DFT results

crystal & space group & case & functional & remark & total magnetic moment per atom [Bohr magnetons per atom] \\
\hline
La₂TiVO₆ & Fm3̄m & - & WC & - & 0.2 \\
Cr₃ZnFe₈O₁₆ & P4̄m2 & - & PBE+U & - & 1.0 \\
RbFe₁₁O₁₇ & R3m & - & r²SCAN & - & 0.2 \\
Na₂Y₂V₃O₁₀ & I4/mmm & - & r²SCAN & - & 0.2 \\
Fe₇Co & Im3̄m & biaxial ε∥ = -2.4%, (001) plane & PBEsol & - & 2.2 \\
Sr₂IrO₂S₂ & I4/mmm & - & PBE & - & 0.1 \\
Lu₂MnAg₅B₂ & P4/mbm & - & PBE & - & 0.4 \\
MnSe & P63/mmc & - & revPBE & not the ground state & 2.0 \\
Mn & Fmmm & at a pressure of 10 GPa & PBE & - & 0.0 \\
TiNbO4 & I-4m2 & -0.8% uniaxial strain along [110] & r²SCAN & - & 0.1 \\
InVTe₃ & P3m1 & biaxial ε∥ = -1%, (0001) plane & LDA & - & 0.4 \\
VSSe & P-6m2 & -2% biaxial strain in the (0001) plane & r²SCAN+rVV10 & - & 0.3 \\
LaBiFe₂O₆ & R3 & - & HSE06 & - & 1.0 \\
Co₃PdNi₃ & R3 & - & AM05 & - & 1.1 \\
In₂Cr₂O₇ & R3̄m & - & r²SCAN & - & 0.1 \\
Fe₉CoPd₂ & P4/mmm & - & r²SCAN & - & 2.3 \\